Simulation summary

Compound, Space group, Case, Theory, Remark, Result
ScZr12Zn3, "P4/mmm, tetragonal", "W atom occupying a Zr lattice site (W_{Zr}) (site 3 of 5), substituted fraction x = 1/24", SOGGA, -, density of states within about 0.4 eV of the Fermi level 1.109 states/eV per atom
Ga3NPSb (010) surface, "Cm, monoclinic", film 7.5 angstroms in thickness, r2SCAN, -, ionization energy 5.30 eV
AuCu2Zn, "I-4m2, tetragonal", -, PBEsol, -, elastic Debye temperature 255.8 K
PbCuF4, "C2/m, monoclinic", -, HSE06, doubtful: it includes the strain energy of another functional's geometry, formation energy -2.13 eV per atom
dimagnesium tricarbide, "P21/c, monoclinic", "F atom occupying a C lattice site (F_{C}) (2-fold site), substituted fraction x = 1/18", SevenNet-l3i5 (machine-learned potential), -, substitution energy 2.51 eV
Li8Rh4AlGa3, "P-43m, cubic", -, SCAN+rVV10, doubtful: the cell isn't fully relaxed, volume 12.8 Å³ per atom
TaW2Mo, "Immm, orthorhombic", -, PBEsol, -, density of states within about 0.4 eV of the Fermi level 0.438 states/eV per atom
Zr5Rh4Cu, "P4/mmm, tetragonal", -, AM05, -, density of states within about 0.2 eV of the Fermi level 0.911 states/eV per atom
K2NbSnO6, "Fm-3m, cubic", "Ta atom occupying a Nb lattice site (Ta_{Nb}), substituted fraction x = 1/4", HSE06, -, density of states within about 0.4 eV of the Fermi level 0.406 states/eV per atom
La2C2O, "C2/c, monoclinic", -, SevenNet-l3i5 (machine-learned potential), -, volume 18.9 Å³ per atom
MgZr3Pt2PdIn2 (010) surface, "Amm2, orthorhombic", film 6.5 angstroms in thickness, HSE06, -, density of states within about 0.2 eV of the Fermi level 0.823 states/eV per atom
TiNbGa6, "P4/mmm, tetragonal", "Pb atom occupying a Ga lattice site (Pb_{Ga}) (next to 8 Ga and 4 Nb), substituted fraction x = 1/24", r2SCAN, -, lattice constant a 3.809 Å; lattice constant c 8.789 Å; mean distance from the doped site to its 12 nearest neighbours 2.926 Å; change in volume per atom 2.502 %
LaCe2Sn3Bi6, "C2/m, monoclinic", -, rMS-RPBEl, doubtful: it includes the strain energy of another functional's geometry, formation energy -0.54 eV per atom
Y5AuSe4 (100) surface, "I4/m, tetragonal", film 4.5 angstroms in thickness, r2SCAN, -, mean distance to the nearest neighbour 2.801 Å; distance between the film's outermost nuclei 4.097 Å; shortest distance between two atoms 2.739 Å
MoSeTe, "Pnnm, orthorhombic", -, rVV10, -, formation energy -0.38 eV per atom
HgZnSe2, I-42d, "In substituting for Zn, 1 in 8", HSE06, doubtful: it includes the strain energy of another functional's geometry, substitution energy 1.14 eV
In3Ga3AlSb7, "Cm, monoclinic", "neutral H in an interstitial position (H_{i}), supercell of 42 atoms", HSE06, -, calculated gap between filled and empty levels 0.000 eV
PbFCl-type NdSeF (100) surface, -, film 4.0 angstroms in thickness, TM, doubtful: it includes the strain energy of another functional's geometry, surface energy 0.58 J/m²
NbPdSi, Pnma, "(010) surface, 9.4 Å film", HSE06, -, work function 4.38 eV
SrLaCuTe3 (010) surface, "P21/m, monoclinic", film 4.4 angstroms in thickness, PBEsol, -, electron affinity 3.11 eV
Sr5IrSnN2, P4/mmm, -, HSE12s, not the ground state, largest spin moment on one atom 1.132 μB
In3GaSe3S, -, "Zn atom occupying a Ga lattice site (Zn_{Ga}) in a sheet, substituted fraction x = 1/4", HSE06, doubtful: it includes the strain energy of another functional's geometry, substitution energy 0.81 eV
HfIrCu4, "F-43m, cubic", "Au atom occupying an Ir lattice site (Au_{Ir}), substituted fraction x = 1/4", MACE-MPA-0 (machine-learned potential), -, substitution energy 0.04 eV
InGaAl2Sb4, P-42m, "Sn substituting for In, 1 in 6", HSE06, -, density of states within about 0.4 eV of the Fermi level 0.367 states/eV per atom
Ag5In2Sn, "Pmmm, orthorhombic", "neutral Ag vacancy (V_{Ag}) (site 3 of 4), supercell of 32 atoms", HSE12s, "doubtful: the k-mesh, or the interpolation on it, may be too coarse", density of states within about 0.4 eV of the Fermi level 0.287 states/eV per atom
SnAt2, "P63mc, hexagonal", "freestanding sheet, 3 monolayers", HSE06, -, electron effective mass 0.18 electron masses
Hf3NbAl8, "Cm, monoclinic", "Si atom occupying an Al lattice site (Si_{Al}) (site 2 of 4), substituted fraction x = 1/24", r2SCAN+SOC, doubtful: it includes the strain energy of another functional's geometry, substitution energy 0.54 eV
Cs2MnZnF6, Fm-3m, "In substituting for Zn, 1 in 4", WC, -, net spin moment of the cell 19 μB; largest spin moment on one atom 4.640 μB
Li2ScMnSe4, "P2/m, monoclinic", "neutral Mn vacancy (V_{Mn}), pure-element reservoirs, 32-atom supercell", PET-OMat-S (machine-learned potential), -, formation energy 1.58 eV
CsNa2P, "Pmmn, orthorhombic", "neutral H in an interstitial position (H_{i}), supercell of 32 atoms", WC, -, calculated widest gap near the Fermi level 0.253 eV; calculated gap between filled and empty levels 0.000 eV
Rh4Pt5Zn (101) surface, "P4/mmm, tetragonal", film 8.1 angstroms in thickness, HISS, -, calculated band gap 0.00 eV
Co3NiSiGe (100) surface, "Pmn21, orthorhombic", film 5.5 angstroms in thickness, SOGGA, doubtful: it includes the strain energy of another functional's geometry, surface energy 2.57 J/m²